Simulation summary

K₆OS₂ in No. 164 by mBJ -> median energy of the optical transitions 8.363 eV
Mg2SnGeO6 in Amm2, 2 + 2 superlattice by r2SCAN -> median energy of the optical transitions 10.62 eV
ST12 germanium by r2SCAN -> median energy of the optical transitions 2.478 eV
Pb₃SnSeSTe₂ in No. 8, 1/1 SL by HSE06 -> median energy of the optical transitions 2.694 eV
TiGeO₄ in No. 88 by PBEsol -> median energy of the optical transitions 5.912 eV
SnGeSe₄ in No. 17, 4/4 SL by DD-PBE0 -> median energy of the optical transitions 5.443 eV